V4W (I4/m, No. 87) by r2SCAN (remark: without LO-TO splitting) -> highest optical phonon frequency at Γ 264 cm-1
Al3As2InSb2 (Cm, No. 8), ε_biax = -0.8% in the (010) plane by r²SCANh -> calculated minimum direct energy gap 0.866 eV
MgNSc2Ti (P4/mmm, No. 123) by HSE06 -> density of states within about 0.4 eV of the Fermi energy 0.471 states/eV per atom, highest Gamma-point phonon wavenumber of the calculated cell 513.5 cm-1
Sr2TlInCl6 (R3) by PBEsol -> electron effective mass 0.91 mₑ